DFT results

rhombohedral CoCaF6 (R-3m)
functional: DFT (PBEsol)
remark: doubtful
energy of formation: -2.47 eV per atom